HSE06 ΔSCF on r2SCAN+rVV10 geometries run on a-SiO₂ (4.1 Si-CH₃/nm²), C atom (in C4H8O; bonded to 2 H and 2 C; one of 2 alike) of reacted butanal (turned into C5H11O (with CH3 from the slab, on Si)), θ = 0.69 nm⁻² (remark: not checked against measurements; one small patch, and a learned potential made the glass; other products may be lower) finished: core-level C 1s binding-energy shift (relative to C bonded to 2 H and 2 C in gaseous butanal, 1.50 and 1.52 Å from its heavy neighbours) = -1.76 eV
r2SCAN ΔSCF on r2SCAN+rVV10 geometries run on OH-terminated m-HfO₂(1̄11) (terminal OH: 2.3 nm⁻², bridging OH: 2.3 nm⁻²), C atom (in C2H7N, which has no bond to the surface; bonded to 3 H and N; one of 2 alike) of reacted Hf(NMe2)4 (split into C6H18HfN3 (on Hf and O) and C2H7N (with H from the slab, with no bond to the surface)), θ = 0.76 nm⁻² (remark: not checked against measurements; other products may be lower) finished: core-level shift (CLS) of C 1s referenced to the C atom with 3 H and one N as nearest neighbors in an isolated Hf(NMe2)4 molecule = -0.07 eV, initial-state C 1s binding energy shift (vs. C bound to 3 H and N in gaseous TDMAH) = 0.66 eV, final-state contribution to the C 1s binding energy shift relative to C bonded to 3 H and N in gas-phase Hf(NMe2)4 = -0.73 eV
PBEsol ΔSCF on r2SCAN+rVV10 geometries run on bare Ru(0001), C atom (in C2H6Si; bonded to 3 H and Si) of the adsorbed product of the step SiMe3* → SiMe2* + Me* (earlier: SiMe3(NMe2) dissociates at its bond to NMe2), coverage 0.99 per nm² (remark: not checked against measurements; the product may have lower forms) finished: C 1s BE shift from C attached to 3 H and one Si in TMSDMA vapor, after addition of the adsorbate-free substrate's work function = -0.64 eV
r2SCAN ΔSCF on r2SCAN+rVV10 geometries run on bare Mo(110), C atom (in C3H7Si; bonded to 2 H and 2 C) of reacted Si(nPr)Cl3 (split into C3H7Si (on Mo) and 3 × Cl (on Mo)), coverage 0.89 per nm² (remark: not checked against measurements; other products may be lower; a charge-transfer final state, so the main line may lie higher) finished: core-level C 1s binding-energy shift (relative to C bonded to 2 H and 2 C in gaseous Si(nPr)Cl3, after adding the adsorbate-free surface's work function) = -1.69 eV, final-state (screening) part of the C 1s shift (relative to C bonded to 2 H and 2 C in gaseous Si(nPr)Cl3, after adding the adsorbate-free surface's work function) = -1.68 eV